Calculated properties

single Ni atom on unsupported pristine single-layer graphene at 4% equibiaxial tensile strain by rev-vdW-DF2 on r2SCAN+rVV10 geometries (remark: the same calculation in r2SCAN+rVV10 missed its lab check) -> adsorption energy at the most stable site, relative to the isolated atom (positive = bound) 1.94 eV, energy at the penetration transition state, referenced to the free atom 3.14 eV
single Fe atom on freestanding 1T-HfS2 monolayer with two S vacancies at nearest sites on opposite faces by HSE06+rVV10 on r2SCAN+rVV10 geometries (remark: the same calculation in r2SCAN+rVV10 missed its lab check) -> adsorption energy at the most stable site, relative to the isolated atom (positive = bound) 3.42 eV, energy at the penetration transition state, referenced to the free atom -1.38 eV, most favorable site energy, adatom on the perfect sheet as reference -0.73 eV, transition-state energy for passing through the sheet, relative to an adatom on the pristine sheet 1.31 eV
one Sb atom on free-standing monolayer 1H-WS2 with two neighbouring S vacancies in the upper face by rev-vdW-DF2 on r2SCAN+rVV10 geometries (remark: the same calculation in r2SCAN+rVV10 missed its lab check) -> adsorption energy at the most stable site, relative to the isolated atom (positive = bound) 3.23 eV, energy at the penetration transition state, referenced to the free atom 3.69 eV, most favorable site energy, adatom on the perfect sheet as reference -2.94 eV, transition-state energy for passing through the sheet, relative to an adatom on the pristine sheet 3.97 eV
single Cr adatom on a free-standing pristine GaSe monolayer by RPBE on r2SCAN+rVV10 geometries (remark: the same calculation in r2SCAN+rVV10 missed its lab check) -> adsorption energy at the most stable site, relative to the isolated atom (positive = bound) 0.99 eV, energy at the penetration transition state, referenced to the free atom 0.06 eV
one Re atom on free-standing pristine monolayer 1H-WSe2 by HSE06+rVV10 on r2SCAN+rVV10 geometries (remark: the same calculation in r2SCAN+rVV10 missed its lab check; a second code binds it more weakly; a lower state that displaces an atom of the sheet isn't counted) -> adsorption energy at the most stable site, relative to the isolated atom (positive = bound) 2.01 eV
one Pd atom on free-standing monolayer h-BN with a four-atom hole (one B and its three neighbours) by HSE06+rVV10 on r2SCAN+rVV10 geometries (remark: the same calculation in r2SCAN+rVV10 missed its lab check) -> adsorption energy at the most stable site, relative to the isolated atom (positive = bound) 3.89 eV, most favorable site energy, adatom on the perfect sheet as reference -2.90 eV
Al (Fm-3m), interstitial-substitutional H-S pair, with S replacing Al and displaced from the ideal lattice site,, 108-site supercell, 2.52 Å apart, sharing no host neighbours, H beside 3 Al, S beside 3 Al by r²SCAN (remark: not checked against measurements; may include binding to the vacancy beside S) -> binding energy Eb (positive values indicate an attractive interaction) 0.415 eV
one Ru atom on free-standing pristine monolayer 1H-TaS2 by r2SCAN+rVV10 on rev-vdW-DF2 geometries (remark: this method missed its lab check; noisy, as this method makes the sheet falsely magnetic) -> adsorption energy at the most stable site, relative to the isolated atom (positive = bound) 5.17 eV, energy at the penetration transition state, referenced to the free atom -2.02 eV
single chromium atom on free-standing graphene with a V2(555-777) defect by rev-vdW-DF2 on r2SCAN+rVV10 geometries (remark: the same calculation in r2SCAN+rVV10 missed its lab check) -> adsorption energy at the most stable site, relative to the isolated atom (positive = bound) 1.65 eV, energy at the penetration transition state, referenced to the free atom 1.17 eV, most favorable site energy, adatom on the perfect sheet as reference -1.24 eV, transition-state energy for passing through the sheet, relative to an adatom on the pristine sheet 1.58 eV
single Sn atom on free-standing graphene with a V4 pore formed by removing a C atom together with its three nearest neighbours, 6 rim atoms each capped by one H by RPBE on r2SCAN+rVV10 geometries (remark: the same calculation in r2SCAN+rVV10 missed its lab check) -> adsorption energy at the most stable site, relative to the isolated atom (positive = bound) 0.95 eV, energy at the penetration transition state, referenced to the free atom 0.40 eV, most favorable site energy, adatom on the perfect sheet as reference -0.98 eV, transition-state energy for passing through the sheet, relative to an adatom on the pristine sheet 0.38 eV
one Ga adatom on free-standing monolayer h-BN with a four-atom hole (one N and its three neighbours) whose 6 rim atoms each carry one H by rev-vdW-DF2 on r2SCAN+rVV10 geometries (remark: the same calculation in r2SCAN+rVV10 missed its lab check) -> adsorption energy at the most stable site, relative to the isolated atom (positive = bound) 0.46 eV, energy at the penetration transition state, referenced to the free atom 0.62 eV, most favorable site energy, adatom on the perfect sheet as reference -0.15 eV, transition-state energy for passing through the sheet, relative to an adatom on the pristine sheet 0.93 eV
Cu (Fm-3m), substitutional Mo-S pair (both on Cu sites), 108-site supercell by RPBE on rescaled r2SCAN geometries (remark: the same calculation in r2SCAN missed its lab check on indium's pairs in Cu and Ag; the interaction reaches far, so further shells and periodic images may matter) -> binding energy of the lowest-energy configuration found (positive = attractive) 0.338 eV
one Ti atom on free-standing monolayer 1H-MoS2 with a 21.8° tilt boundary of pentagons and heptagons, with S-S bonds by r2SCAN+rVV10 (remark: this method missed its lab check) -> adsorption energy at the most stable site, relative to the isolated atom (positive = bound) 7.00 eV, adsorption energy at the most stable site relative to bulk Ti, negative if more stable than the bulk -2.13 eV, most favorable site energy, adatom on the perfect sheet as reference -4.56 eV
one Bi atom on free-standing monolayer 1H-WSe2 with a vacancy of one W and three of its Se neighbours (cut from the upper face) by RPBE on r2SCAN+rVV10 geometries (remark: the same calculation in r2SCAN+rVV10 missed its lab check) -> adsorption energy at the most stable site, relative to the isolated atom (positive = bound) 1.60 eV, energy at the penetration transition state, referenced to the free atom -0.36 eV, most favorable site energy, adatom on the perfect sheet as reference -1.66 eV, transition-state energy for passing through the sheet, relative to an adatom on the pristine sheet -0.42 eV
individual Pt atom on a free-standing 1H-MoS2 membrane with a defect cut from its upper face by removing one Mo and three S atoms bonded to it by rev-vdW-DF2 on r2SCAN+rVV10 geometries (remark: the same calculation in r2SCAN+rVV10 missed its lab check) -> adsorption energy at the most stable site, relative to the isolated atom (positive = bound) 6.68 eV, energy at the penetration transition state, referenced to the free atom -4.98 eV, most favorable site energy, adatom on the perfect sheet as reference -3.59 eV, transition-state energy for passing through the sheet, relative to an adatom on the pristine sheet -1.90 eV
one Co atom on unsupported monolayer h-BN with one missing B atom by HSE06+rVV10 on r2SCAN+rVV10 geometries (remark: the same calculation in r2SCAN+rVV10 missed its lab check) -> adsorption energy at the most stable site, relative to the isolated atom (positive = bound) 7.97 eV, energy at the penetration transition state, referenced to the free atom -7.02 eV, most favorable site energy, adatom on the perfect sheet as reference -7.71 eV, transition-state energy for passing through the sheet, relative to an adatom on the pristine sheet -6.75 eV
Hf adatom on porous free-standing graphene lacking one six-atom ring, with 6 in-plane O atoms taking the place of the rim atoms by HSE06+rVV10 on r2SCAN+rVV10 geometries (remark: the same calculation in r2SCAN+rVV10 missed its lab check; a lower state that displaces an atom of the sheet isn't counted) -> adsorption energy at the most stable site, relative to the isolated atom (positive = bound) 5.28 eV, most favorable site energy, adatom on the perfect sheet as reference -3.66 eV
one Mg atom on free-standing monolayer h-BN with a single B vacancy whose 3 rim atoms are replaced by O by HSE06+rVV10 on r2SCAN+rVV10 geometries (remark: the same calculation in r2SCAN+rVV10 missed its lab check) -> adsorption energy at the most stable site, relative to the isolated atom (positive = bound) 0.19 eV, energy at the penetration transition state, referenced to the free atom 2.72 eV, most favorable site energy, adatom on the perfect sheet as reference -0.03 eV, transition-state energy for passing through the sheet, relative to an adatom on the pristine sheet 2.88 eV
single Ga atom on freestanding 1H-phase NbS2 monolayer with two S vacancies on opposite faces at nearest sites by RPBE on rev-vdW-DF2 geometries (remark: the same calculation in r2SCAN+rVV10 missed its lab check) -> adsorption energy at the most stable site, relative to the isolated atom (positive = bound) 2.48 eV, energy at the penetration transition state, referenced to the free atom -0.95 eV, most favorable site energy, adatom on the perfect sheet as reference 0.37 eV, transition-state energy for passing through the sheet, relative to an adatom on the pristine sheet 1.90 eV
individual Fe atom on a free-standing 1H-WS2 membrane with a defect cut from its upper face by removing one W and three S atoms bonded to it by HSE06+rVV10 on r2SCAN+rVV10 geometries (remark: the same calculation in r2SCAN+rVV10 missed its lab check) -> adsorption energy at the most stable site, relative to the isolated atom (positive = bound) 4.53 eV, most favorable site energy, adatom on the perfect sheet as reference -3.91 eV
single Pb atom on suspended single-layer 1H-MoSe2 with one V_Se in the top face by RPBE on r2SCAN+rVV10 geometries (remark: the same calculation in r2SCAN+rVV10 missed its lab check) -> adsorption energy at the most stable site, relative to the isolated atom (positive = bound) 2.41 eV, energy at the penetration transition state, referenced to the free atom 3.98 eV
one Cs atom on unsupported monolayer h-BN with one missing B atom by r2SCAN+rVV10 (remark: this method missed its lab check) -> adsorption energy at the most stable site, relative to the isolated atom (positive = bound) 4.29 eV, energy at the penetration transition state, referenced to the free atom 3.81 eV, adsorption energy at the most stable site relative to bulk Cs, negative if more stable than the bulk -3.51 eV, saddle-point energy for Cs permeation through the sheet, relative to bulk Cs 4.59 eV, most favorable site energy, adatom on the perfect sheet as reference -4.01 eV, transition-state energy for passing through the sheet, relative to an adatom on the pristine sheet 4.09 eV
single Zn atom on freestanding graphene containing a V6 pore (one missing hexagon) by RPBE on r2SCAN+rVV10 geometries (remark: the same calculation in r2SCAN+rVV10 missed its lab check) -> adsorption energy at the most stable site, relative to the isolated atom (positive = bound) 3.09 eV, most favorable site energy, adatom on the perfect sheet as reference -3.18 eV
one Ca atom on a substrate-free GaSe single layer with an isolated Se vacancy in the uppermost Se plane by RPBE on r2SCAN+rVV10 geometries (remark: the same calculation in r2SCAN+rVV10 missed its lab check; a lower state that displaces an atom of the sheet isn't counted) -> adsorption energy at the most stable site, relative to the isolated atom (positive = bound) 2.11 eV, most favorable site energy, adatom on the perfect sheet as reference -1.08 eV
one In atom on free-standing pristine monolayer 1T-TiS2 by rev-vdW-DF2 on r2SCAN+rVV10 geometries (remark: the same calculation in r2SCAN+rVV10 missed its lab check) -> adsorption energy at the most stable site, relative to the isolated atom (positive = bound) 2.90 eV, energy at the penetration transition state, referenced to the free atom 1.59 eV
single Li atom on freestanding pristine monolayer 1T-PtSe2 by HSE06+rVV10 on r2SCAN+rVV10 geometries (remark: the same calculation in r2SCAN+rVV10 missed its lab check) -> adsorption energy at the most stable site, relative to the isolated atom (positive = bound) 2.00 eV, energy at the penetration transition state, referenced to the free atom -0.19 eV
one Sb atom on free-standing graphene with a 21.8° tilt boundary of pentagons and heptagons by rev-vdW-DF2 on r2SCAN+rVV10 geometries (remark: the same calculation in r2SCAN+rVV10 missed its lab check) -> adsorption energy at the most stable site, relative to the isolated atom (positive = bound) 0.19 eV, energy at the penetration transition state, referenced to the free atom 7.33 eV, most favorable site energy, adatom on the perfect sheet as reference -0.01 eV, transition-state energy for passing through the sheet, relative to an adatom on the pristine sheet 7.51 eV
one Pb atom on suspended graphene containing a single C vacancy by HSE06+rVV10 on r2SCAN+rVV10 geometries (remark: the same calculation in r2SCAN+rVV10 missed its lab check) -> adsorption energy at the most stable site, relative to the isolated atom (positive = bound) 3.70 eV, energy at the penetration transition state, referenced to the free atom 1.83 eV, most favorable site energy, adatom on the perfect sheet as reference -3.24 eV, transition-state energy for passing through the sheet, relative to an adatom on the pristine sheet 2.29 eV
CuAl2 (I4/mcm), C-H pair (interstitial C and interstitial H), θ phase structure, 96-site supercell by r²SCAN (remark: not checked against measurements) -> binding energy of the lowest-energy configuration found (positive = attractive) 0.152 eV
single Al atom on unsupported 1H-phase MoS2 monolayer with one substitutional O at an upper-face S site by HSE06+rVV10 on r2SCAN+rVV10 geometries (remark: the same calculation in r2SCAN+rVV10 missed its lab check) -> adsorption energy at the most stable site, relative to the isolated atom (positive = bound) 2.47 eV, energy at the penetration transition state, referenced to the free atom 1.43 eV, most favorable site energy, adatom on the perfect sheet as reference -0.79 eV, transition-state energy for passing through the sheet, relative to an adatom on the pristine sheet 3.11 eV
single Mg adatom on a free-standing pristine GaS monolayer by HSE06+rVV10 on r2SCAN+rVV10 geometries (remark: the same calculation in r2SCAN+rVV10 missed its lab check) -> adsorption energy at the most stable site, relative to the isolated atom (positive = bound) 0.18 eV, energy at the penetration transition state, referenced to the free atom 1.67 eV
one Sn atom on unsupported monolayer h-BN with one missing N atom by RPBE on r2SCAN+rVV10 geometries (remark: the same calculation in r2SCAN+rVV10 missed its lab check) -> adsorption energy at the most stable site, relative to the isolated atom (positive = bound) 2.04 eV, energy at the penetration transition state, referenced to the free atom 3.23 eV, most favorable site energy, adatom on the perfect sheet as reference -2.00 eV, transition-state energy for passing through the sheet, relative to an adatom on the pristine sheet 3.27 eV